First-principles data

monoclinic ZnAl₂B₂ON₄ (P2₁)
functional: r2SCAN
ΔHf: -1.51 eV/atom

rhombohedral ZnFeAl₂Te₆ (R3̄m)
functional: r2SCAN+rVV10
maximum local magnetic moment: 2.80 Bohr magnetons
spontaneous magnetization: 0.00 T
magnitude of the spin polarization at the Fermi level: 0.00 %
E(lowest non-FM order) − E(FM): -39 meV per magnetic atom